A neutral missing carbon atom in CCrFe2Ga (P4/mmm, no. 123) (pure-element reservoirs, 30-atom supercell) was studied in r²SCAN, where its energy of formation equals 0.1 eV.
Within optB88-vdW, a neutral nitrogen interstitial defect in BiGaZn (F-43m, no. 216) (pure-element reservoirs, 24-atom supercell) (remark: doubtful: it includes the strain energy of another functional's geometry) is found to have an energy of formation of 1.1 eV.